Computed values

Within r²SCAN+rVV10, an O vacancy near the interface of amorphous Al2O3 on one-layer WSe2 (1.7 Å into the amorphous Al2O3 from interface 1, total charge +2, reaction: H in the O vacancy + H on a nearby anion → the vacancy + H2) (remark: one path at one site in one model; may include a change elsewhere in the stack; a higher saddle may be missing; an end point may not be fully relaxed; more than one step, with one saddle converged; not checked against measurements) is found to have an activation energy of the reverse reaction of 2.33 eV.
NiCl2(ads) → NiCl(ads) + Cl(ads) on Ni-terminated δ-Ni2Si(100) (axes b < a < c), I-precovered at 5.7 nm⁻² (A = 1.05 nm²) was studied in rev-vdW-DF2 (remark: this method missed its lab check on clean surfaces' barriers; the barrier may be too low, as DFT didn't follow the whole path), where its activation barrier for the back reaction starting from separately adsorbed products equals 1.10 eV, its transition-state level on the energy profile, with the gas-phase reactant as zero equals -2.79 eV and its ΔETS relative to the clean surface (gas-phase reference for both) equals 0.88 eV.
A Zn atom (neighbours O at 1.96, 1.99, 1.99 and 2.08 Å; nearest metal Zn at 2.94 Å; 2.26 Å from the defect) at an O vacancy (charge +2; the missing O was bonded to 2 In and 2 Zn; nearest metals In at 2.2 Å, Zn at 2.3 Å, Zn at 2.5 Å, In at 2.7 Å and Zn at 2.9 Å) in non-crystalline In-Zn oxide of metal composition In:Zn = 1:1 was studied in DFT (r2SCAN) (remark: not checked against measurements; a learned potential made the glass; includes a lasting rearrangement of the glass; without the cell's charged background, about 0.2 eV higher per unit of positive charge; with the core hole its sign may differ), where its Zn 1s binding energy shift without final-state effects, relative to the Zn average in the defect-free film equals 0.41 eV and its defect-induced initial-state shift in the Zn 1s binding energy of the same atom equals 0.32 eV.
the reaction Ir(CH2CHCHCH2)* → Ir* + CH2CHCHCH2* on Ir(100) was studied in optB88-vdW//rev-vdW-DF2 (remark: the same calculation in rev-vdW-DF2 missed its lab check), where its activation barrier relative to the adsorbed reactant equals 0.98 eV.